r²SCAN + T-matrix and Boltzmann transport run on zinc-blende GeSi (#216), C replacing Si, ordered approximant, 1×10²⁶ neutral defects/m³ (remark: this method missed its lab check; the real, disordered material conducts heat much less well) finished: LTC at 300 K with the defect modelled solely by its mass difference ΔM = 121 W m-1 K-1, LTC at 300 K with the defect modelled solely by changes in interatomic force constants = 92.7 W m-1 K-1
PBEsol (partly with r²SCAN force constants) + T-matrix and Boltzmann transport run on α-Ga2O3, In replacing Ga, 1 × 10²⁰ neutral defects per cubic centimeter (remark: the same calculation in r2SCAN missed its lab check) finished: in-plane (⊥ c) lattice thermal conductivity at 300 K = 14.4 W m-1 K-1, κ_ph(300 K) along c = 14.7 W m-1 K-1
HSE06 (partly with r²SCAN force constants) + T-matrix and Boltzmann transport run on ZnInGaO4 (#160), Ti replacing Zn, ordered structure, charge state +2, phonon-carrier scattering neglected, defect concentration 1×10²⁰ cm⁻³, directionally averaged (remark: the same calculation in r2SCAN missed its lab check on dopants that give free carriers; the defect's scattering is probably a little low; the real, disordered material conducts heat much less well) finished: LTC at 300 K with the defect modelled solely by changes in interatomic force constants = 21.7 W m-1 K-1
r²SCAN + T-matrix and Boltzmann transport run on α-Al2O3 (R-3c), In on Al's site, neutral, 1e20 defects/cm³, averaged over directions (remark: this method missed its lab check) finished: phonon thermal conductivity at 300 K with mean free paths limited to 20 nm by boundary scattering = 11.2 W m-1 K-1, phonon thermal conductivity at 300 K with mean free paths limited to 100 nm by boundary scattering = 17.1 W m-1 K-1, phonon thermal conductivity at 300 K with mean free paths limited to 1000 nm by boundary scattering = 24.2 W m-1 K-1
HSE06 (partly with r²SCAN force constants) + T-matrix and Boltzmann transport run on 3C-SiC (#216), Pb replacing Si, uncharged (remark: the same calculation in r2SCAN missed its lab check; from a small supercell, whose images affect the defect strongly) finished: κ_ph (T = 300 K, n_def = 1 × 10¹⁷ cm⁻³) = 535 W m-1 K-1, κ_ph (T = 300 K, n_def = 1 × 10¹⁸ cm⁻³) = 502 W m-1 K-1, κ_ph (T = 300 K, n_def = 1 × 10¹⁹ cm⁻³) = 388 W m-1 K-1, lattice thermal conductivity (LTC) with 1 × 10^20 defects/cm^3 at T = 300 K = 178 W m-1 K-1
HSE06 (partly with r²SCAN force constants) + T-matrix and Boltzmann transport run on diamond cubic Si (#227), B interstitial defect, charge state +1, free-carrier scattering neglected, defect concentration 1 × 10²⁰ cm⁻³ (remark: the same calculation in r2SCAN missed its lab check on dopants that give free carriers; from a small supercell, whose images affect the defect strongly) finished: lattice thermal conductivity κ_L at 300 K with the defect modeled as a massless force-constant perturbation = 121 W m-1 K-1
HSE06 (partly with r²SCAN force constants) + T-matrix and Boltzmann transport run on wurtzite AlN, Sc replacing Al, charge state 0, defect concentration 1×10²⁰ cm⁻³, orientational average (remark: the same calculation in r2SCAN missed its lab check) finished: phonon thermal conductivity at 300 K with mean free paths limited to 20 nm by boundary scattering = 31.5 W m-1 K-1, phonon thermal conductivity at 300 K with mean free paths limited to 100 nm by boundary scattering = 70.5 W m-1 K-1, phonon thermal conductivity at 300 K with mean free paths limited to 1000 nm by boundary scattering = 125 W m-1 K-1
PBEsol (partly with r²SCAN force constants) + T-matrix and Boltzmann transport run on wurtzite ZnO (#186), Na replacing Zn, charge state -1, free-carrier scattering neglected, defect concentration 1 × 10²⁰ cm⁻³ (remark: the same calculation in r2SCAN missed its lab check on dopants that give free carriers; the defect's scattering is probably a little low) finished: in-plane (⊥ c) lattice thermal conductivity at 300 K = 37.7 W m-1 K-1, κ_ph(300 K) along c = 40.5 W m-1 K-1
r²SCAN + T-matrix and Boltzmann transport run on zinc-blende GaAs (#216), Sb replacing Ga, charge state +2, free-carrier scattering neglected, defect concentration 1 × 10²⁰ cm⁻³ (remark: this method missed its lab check on dopants that give free carriers; the defect's scattering is probably a little low; the change in the bonds probably reaches beyond the atoms calculated) finished: phonon thermal conductivity at 300 K with mean free paths limited to 20 nm by boundary scattering = 6.07 W m-1 K-1, phonon thermal conductivity at 300 K with mean free paths limited to 100 nm by boundary scattering = 12.9 W m-1 K-1, phonon thermal conductivity at 300 K with mean free paths limited to 1000 nm by boundary scattering = 23.5 W m-1 K-1
r²SCAN + T-matrix and Boltzmann transport run on beta-Si3N4 (P63/m), vacancy on N's site, 6h N site, charge +1, no free-carrier scattering, averaged over directions (remark: this method missed its lab check on dopants that give free carriers; the defect's scattering is probably a little low; this method makes the pure crystal's conductivity far too high; a lower structure may have been missed; this charge state may not be the stable one) finished: κ_ph (T = 300 K, n_def = 1 × 10¹⁷ cm⁻³) = 204 W m-1 K-1, κ_ph (T = 300 K, n_def = 1 × 10¹⁸ cm⁻³) = 199 W m-1 K-1, κ_ph (T = 300 K, n_def = 1 × 10¹⁹ cm⁻³) = 166 W m-1 K-1, lattice thermal conductivity (LTC) with 1 × 10^20 defects/cm^3 at T = 300 K = 88.3 W m-1 K-1, κ_ph (T = 300 K, n_def = 1 × 10²¹ cm⁻³) = 33.7 W m-1 K-1
r²SCAN + T-matrix and Boltzmann transport run on zinc-blende InP (#216), Cl replacing P, q = +2, without phonon-carrier scattering (remark: this method missed its lab check on dopants that give free carriers; the defect's scattering is probably a little low) finished: κ_ph (T = 300 K, n_def = 1 × 10¹⁷ cm⁻³) = 63.6 W m-1 K-1, κ_ph (T = 300 K, n_def = 1 × 10¹⁸ cm⁻³) = 59.1 W m-1 K-1, κ_ph (T = 300 K, n_def = 1 × 10¹⁹ cm⁻³) = 41.4 W m-1 K-1, lattice thermal conductivity (LTC) with 1 × 10^20 defects/cm^3 at T = 300 K = 20.4 W m-1 K-1, κ_ph (T = 300 K, n_def = 1 × 10²¹ cm⁻³) = 8.94 W m-1 K-1
PBEsol (partly with r²SCAN force constants) + T-matrix and Boltzmann transport run on cassiterite (SnO2), Au replacing Sn, +1 charge state, 1 × 10²⁰ defects per cm³, excluding scattering by free carriers, isotropic average (remark: the same calculation in r2SCAN missed its lab check on dopants that give free carriers; the defect's scattering is probably a little low) finished: LTC at 300 K with the defect modelled solely by changes in interatomic force constants = 33.2 W m-1 K-1
r²SCAN + T-matrix and Boltzmann transport run on cubic diamond (C), substitutional Mn atom, q = -1, without phonon-carrier scattering (remark: this method missed its lab check on dopants that give free carriers; rough, as it's largely extrapolated to long waves) finished: κ_ph (T = 300 K, n_def = 1 × 10²¹ cm⁻³) = 194 W m-1 K-1